formula & symmetry & case & theory & remark & result \\
\hline
Fe2Mn5CoAl4 & I4mm & - & BLYP & doubtful: it includes the strain energy of another functional's geometry & energy of mixing from FeCo3Al2 and FeMn3Al2 in the P4/mmm structure 22.25 meV/atom \\
In2NAs & Pmc21 & lattice fixed to that of In2NP & r2SCAN & - & computed band gap 0.00 eV \\